When TiZnY₂O₆ (R-3, #148) is calculated with LDA, the calculated lowest direct bandgap is 3.082 eV.